Computed values

Crystal & System & Theory & Remark & Lower bound on the uptake rate on W(110) relative to that on Si$_3$N$_4$ at 150 °C, as log10 & Lower bound on the uptake rate on W(110) relative to that on Si$_3$N$_4$ at 250 °C, as log10 & Lower bound on the uptake rate on W(110) relative to that on Si$_3$N$_4$ at 350 °C, as log10 & Upper bound of log_10(r_W(110)/r_Si$_3$N$_4$), r = uptake rate, at 150 °C & Upper bound of log_10(r_W(110)/r_Si$_3$N$_4$), r = uptake rate, at 250 °C & Upper bound of log_10(r_W(110)/r_Si$_3$N$_4$), r = uptake rate, at 350 °C \\
\hline
W(110) (bare) against a-Si$_3$N$_4$ terminated by NH$_2$ at 4.3 per nm² and NH at 4.3 per nm² & initial uptake of HfI4 after the inhibitor butanal (100 Pa; a full layer wherever it stays), precursor pressure of 10 Pa & transition-state theory on optB88-vdW//r2SCAN+rVV10 (no better than guessing on published processes) & r2SCAN+rVV10 missed its lab check on sticking probabilities; first steps on ideal surfaces, not a film's selectivity; one patch of a glass that a learned potential made; the limits are for a further step that takes 1 s or no time; the slab has a lower form; this approach missed its lab check on selectivity; uptake on Si3N4 may be too high; uptake on W(110) is rough & -28.0 & -24.6 & -23.5 & -4.0 & -4.3 & -4.5 \\